First-principles data

Within PET-OMAD-S+D3(BJ) (machine-learned potential), InSbSSe2 (space group No. 156) is found to have a Voigt–Reuss–Hill shear modulus of 23.24 GPa, an aggregate Young's modulus Y (VRH) of 60.93 GPa, an elastic constant C11 of 94.91 GPa, an elastic constant C12 of 35.65 GPa, an elastic constant C13 of 32.92 GPa and an elastic constant C33 of 90.44 GPa.
Within PBEsol, gallium(III) sulfide (space group No. 44) is found to have a Voigt–Reuss–Hill shear modulus of 24.01 GPa, an aggregate Young's modulus Y (VRH) of 58.78 GPa, a Poisson's ratio from the Hill-averaged bulk and shear moduli of 0.224, a speed of sound (longitudinal, polycrystalline) of 4.274 km s⁻¹ and an isotropic aggregate VS of 2.549 km s⁻¹.
Y3InO6 (space group No. 146) was studied in HSEsol, where its Voigt–Reuss–Hill shear modulus equals 67.00 GPa, its aggregate Young's modulus Y (VRH) equals 176.7 GPa, its highest Γ-point phonon frequency of the simulation cell equals 607.9 cm⁻¹, its alloy formation enthalpy from the R-3c parent compounds In2O3 and Y2O3 equals 14.96 meV atom⁻¹, its Poisson's ratio from the Hill-averaged bulk and shear moduli equals 0.319 and its speed of sound (longitudinal, polycrystalline) equals 6.595 km s⁻¹.
TiSi2C3 (space group No. 156) was studied in PET-OMat-S (machine-learned potential), where its Voigt–Reuss–Hill shear modulus equals 84.67 GPa, its aggregate Young's modulus Y (VRH) equals 220.2 GPa, its elastic constant C11 equals 365.1 GPa, its elastic constant C12 equals 100.8 GPa, its elastic constant C13 equals 80.76 GPa and its elastic constant C33 equals 399.9 GPa.
Within MACE-MPA-0 (machine-learned potential), Pd2PtTe3Se3 (space group No. 146) is found to have a Voigt–Reuss–Hill shear modulus of 20.47 GPa, an aggregate Young's modulus Y (VRH) of 54.32 GPa, a highest Γ-point phonon frequency of the simulation cell of 171.5 cm⁻¹, an alloy formation enthalpy from the P3m1 parent compounds PdTeSe and PtTeSe of -1.299 meV atom⁻¹, a Poisson's ratio from the Hill-averaged bulk and shear moduli of 0.327 and a speed of sound (longitudinal, polycrystalline) of 3.129 km s⁻¹.
Within MACE-MPA-0 (machine-learned potential), RuRh2 (space group No. 71) is found to have a Voigt–Reuss–Hill shear modulus of 174.2 GPa, an aggregate Young's modulus Y (VRH) of 440.6 GPa, a Poisson's ratio from the Hill-averaged bulk and shear moduli of 0.265, a speed of sound (longitudinal, polycrystalline) of 6.724 km s⁻¹, an isotropic aggregate VS of 3.803 km s⁻¹ and a Debye temperature derived from elastic moduli of 521.2 K.
Within MACE-MPA-0 (machine-learned potential), TiNb3Si8 (space group No. 8) is found to have a Voigt–Reuss–Hill shear modulus of 76.23 GPa, an aggregate Young's modulus Y (VRH) of 198.7 GPa, a highest Γ-point phonon frequency of the simulation cell of 375.6 cm⁻¹, an alloy formation enthalpy from the Cmcm parent compounds NbSi2 and TiSi2 of -10.61 meV atom⁻¹, a Poisson's ratio from the Hill-averaged bulk and shear moduli of 0.303 and a speed of sound (longitudinal, polycrystalline) of 7.231 km s⁻¹.
Within PET-OMat-S (machine-learned potential), Sc2ZrSe4 (space group Cmmm) is found to have a Voigt–Reuss–Hill shear modulus of 40.01 GPa, an aggregate Young's modulus Y (VRH) of 99.46 GPa, a Poisson's ratio from the Hill-averaged bulk and shear moduli of 0.243, a speed of sound (longitudinal, polycrystalline) of 4.767 km s⁻¹, an isotropic aggregate VS of 2.778 km s⁻¹ and a Debye temperature derived from elastic moduli of 323.8 K.
Mg6CuAg (space group No. 139) was studied in PET-OMat-S (machine-learned potential), where its Voigt–Reuss–Hill shear modulus equals 22.48 GPa, its aggregate Young's modulus Y (VRH) equals 57.56 GPa, its elastic constant C11 equals 86.92 GPa, its elastic constant C12 equals 15.23 GPa, its elastic constant C13 equals 38.20 GPa and its elastic constant C33 equals 44.71 GPa.
Within PBEsol, Rb2Cs2ThO4 (space group No. 12) is found to have a Voigt–Reuss–Hill shear modulus of 11.30 GPa, an aggregate Young's modulus Y (VRH) of 27.55 GPa, a Poisson's ratio from the Hill-averaged bulk and shear moduli of 0.219, a speed of sound (longitudinal, polycrystalline) of 2.370 km s⁻¹ and an isotropic aggregate VS of 1.422 km s⁻¹.
Within PBEsol, Ba2AuN (space group No. 166) is found to have a Voigt–Reuss–Hill shear modulus of 18.64 GPa, an aggregate Young's modulus Y (VRH) of 48.82 GPa, an elastic constant C11 of 61.47 GPa, an elastic constant C12 of 30.22 GPa and an elastic constant C13 of 30.49 GPa.
Within MACE-MPA-0 (machine-learned potential), ZrV2C2 (space group R-3m) is found to have a Voigt–Reuss–Hill shear modulus of 66.70 GPa, an aggregate Young's modulus Y (VRH) of 179.0 GPa, an elastic constant C11 of 335.8 GPa, an elastic constant C12 of 91.41 GPa, an elastic constant C13 of 132.5 GPa and an elastic constant C33 of 317.6 GPa.
Within PBEsol, Cs3F2Cl (space group No. 164) is found to have a Voigt–Reuss–Hill shear modulus of 9.10 GPa, an aggregate Young's modulus Y (VRH) of 23.89 GPa, an elastic constant C11 of 31.03 GPa, an elastic constant C12 of 14.32 GPa and an elastic constant C13 of 17.20 GPa.
WTaAl10 (space group P312) was studied in PET-OMat-S (machine-learned potential), where its Voigt–Reuss–Hill shear modulus equals 89.97 GPa, its aggregate Young's modulus Y (VRH) equals 212.9 GPa, its elastic constant C11 equals 211.8 GPa, its elastic constant C12 equals 46.29 GPa, its elastic constant C13 equals 64.44 GPa and its elastic constant C33 equals 238.7 GPa.
Within PET-OMAD-S (machine-learned potential), TiSi2O6 (space group No. 5) is found to have a Voigt–Reuss–Hill shear modulus of 20.42 GPa, an aggregate Young's modulus Y (VRH) of 42.76 GPa, a highest Γ-point phonon frequency of the simulation cell of 1087 cm⁻¹, a Poisson's ratio from the Hill-averaged bulk and shear moduli of 0.047, a speed of sound (longitudinal, polycrystalline) of 4.161 km s⁻¹ and an isotropic aggregate VS of 2.869 km s⁻¹.
AgPtCu (space group P4/nmm) was studied in EAM (force field) (remark: doubtful: it relaxed to a cell whose proportions differ from the given one's by over 8%), where its Voigt–Reuss–Hill shear modulus equals 46.65 GPa, its aggregate Young's modulus Y (VRH) equals 126.1 GPa, its elastic constant C11 equals 248.8 GPa, its elastic constant C12 equals 93.75 GPa, its elastic constant C13 equals 116.8 GPa and its elastic constant C33 equals 153.6 GPa.
Zr2InN (space group No. 160) was studied in MACE-MPA-0 (machine-learned potential), where its Voigt–Reuss–Hill shear modulus equals 66.91 GPa, its aggregate Young's modulus Y (VRH) equals 173.8 GPa, its elastic constant C11 equals 229.5 GPa, its elastic constant C12 equals 92.27 GPa, its elastic constant C13 equals 101.9 GPa and its elastic constant C33 equals 249.2 GPa.
MgSnS3 (space group No. 62) was studied in PET-OMAD-S (machine-learned potential), where its Voigt–Reuss–Hill shear modulus equals 25.13 GPa, its aggregate Young's modulus Y (VRH) equals 67.27 GPa, its Poisson's ratio from the Hill-averaged bulk and shear moduli equals 0.338, its speed of sound (longitudinal, polycrystalline) equals 5.118 km s⁻¹, its isotropic aggregate VS equals 2.529 km s⁻¹ and its Debye temperature derived from elastic moduli equals 310.3 K.
Ti5MoSb2 (space group No. 115) was studied in PET-OMat-S (machine-learned potential), where its Voigt–Reuss–Hill shear modulus equals 48.99 GPa, its aggregate Young's modulus Y (VRH) equals 130.4 GPa, its elastic constant C11 equals 200.9 GPa, its elastic constant C12 equals 97.36 GPa, its elastic constant C13 equals 80.02 GPa and its elastic constant C33 equals 244.9 GPa.
TiTa5Pt2 (space group No. 115) was studied in EAM (force field), where its Voigt–Reuss–Hill shear modulus equals 45.94 GPa, its aggregate Young's modulus Y (VRH) equals 126.2 GPa, its elastic constant C11 equals 288.8 GPa, its elastic constant C12 equals 105.7 GPa, its elastic constant C13 equals 106.2 GPa and its elastic constant C33 equals 286.7 GPa.
BaZrN2 (space group I-42d) was studied in SevenNet-0+D3(BJ) (machine-learned potential), where its Voigt–Reuss–Hill shear modulus equals 18.50 GPa, its aggregate Young's modulus Y (VRH) equals 50.80 GPa, its elastic constant C11 equals 144.3 GPa, its elastic constant C12 equals 65.38 GPa, its elastic constant C13 equals 70.53 GPa and its elastic constant C33 equals 57.40 GPa.
chalcopyrite copper gallium diselenide was studied in r²SCAN, where its Voigt–Reuss–Hill shear modulus equals 32.39 GPa, its aggregate Young's modulus Y (VRH) equals 84.16 GPa, its elastic constant C11 equals 96.88 GPa, its elastic constant C12 equals 55.58 GPa and its elastic constant C13 equals 56.49 GPa.
Mg2Cd4ZnS7 (space group No. 160) was studied in PET-MAD-S 1.6+D3(BJ) (machine-learned potential), where its Voigt–Reuss–Hill shear modulus equals 17.85 GPa, its aggregate Young's modulus Y (VRH) equals 48.92 GPa, its elastic constant C11 equals 90.80 GPa, its elastic constant C12 equals 49.08 GPa, its elastic constant C13 equals 44.97 GPa and its elastic constant C33 equals 105.3 GPa.
Ga5As4Sb (space group No. 119) was studied in PBEsol, where its Voigt–Reuss–Hill shear modulus equals 39.69 GPa, its aggregate Young's modulus Y (VRH) equals 98.85 GPa, its elastic constant C11 equals 125.2 GPa, its elastic constant C12 equals 22.85 GPa, its elastic constant C13 equals 46.07 GPa and its elastic constant C33 equals 101.4 GPa.